First-principles data

compound  space group  system  theory  result
NiAg7  Fm-3m  -  PET-OMat-S (machine-learned potential)  average volume per atom 16.9 Å3/atom
Cd4MgSeTe4  Imm2, orthorhombic  -  DFT-LDA  hole conductivity effective mass (directional harmonic mean) 0.165 m₀
B5Al2P4As3  R3m  -  DFT (PBEsol)  lowest ω_opt(Γ) (< 0 if imaginary) 56.22 cm^-1
Zr2YB6  P6/mmm, hexagonal  -  r2SCAN meta-GGA  density 5.718 g/cm³; mean nearest-neighbor separation 2.069 Å; cell parameter a 5.563 Å; lattice parameter c 3.643 Å; Zr-site bond length averaged over the 12 nearest neighbours 2.590 Å
BiAlZn2O6  R3, rhombohedral  -2% biaxial strain in the (11-20) plane  r2SCAN meta-GGA  strain energy per atom 7.769 meV atom⁻¹; mean in-plane normal stress in the tension-positive convention -5.939 GPa
Sc2WC2  C2/c  -  HSE06 hybrid DFT  theoretical energy band gap 0.00 eV
Ti2ZrS4Se2  P3m1  -1% biaxial strain in the (0001) plane  v2-sregTM  mean density of states in a window of roughly ±0.2 eV centred on E_F 0.153 states/eV per atom
Mg2ZrS3O  Cm  -  r2SCAN meta-GGA  lowest ω_opt(Γ) (< 0 if imaginary) 90.06 cm^-1; relative permittivity ε_r (electronic contribution, averaged over directions) 4.646; orientationally averaged refractive index in the long-wavelength limit 2.155
CdSrK2Cl6  Fm-3m, cubic  -  DFT (PBEsol)  average volume per atom 30.8 Å3/atom
SnHgAg2S2Se2  Fmm2, orthorhombic  -2.4% biaxial strain in the (001) plane  PET-OMAD-S (machine-learned potential)  lowest ω_opt(Γ) (< 0 if imaginary) 19.44 cm^-1
AlCuCo2  I4/mmm, tetragonal  -  PET-OMat-S (machine-learned potential)  lowest ω_opt(Γ) (< 0 if imaginary) 164.6 cm^-1
Al3CuRuPt  Pmm2, orthorhombic  -  PET-OMAD-S (machine-learned potential)  average volume per atom 16.0 Å3/atom